Computed values

Within HSE06-D3(BJ)//r2SCAN+rVV10, the reaction O-AlMe2* + MeNH2 → O-AlMe(NHMe)* + CH4 (co-reactant's ligand exchange; following O-H* + AlMe3 → O-AlMe2* + CH4; the grafted Al is bonded to one O and one OH of the surface) on α-cristobalite SiO₂(101) with a single-silanol density of 4.9 nm⁻² (slab area 1.63 nm² per cell) (remark: r2SCAN+rVV10 missed its lab check on barriers) is found to have an activation barrier (from the adsorbed state) of 0.99 eV, a transition-state energy (relative to the separated reactants) of -0.20 eV and a reverse barrier (from the adsorbed products) of 0.34 eV.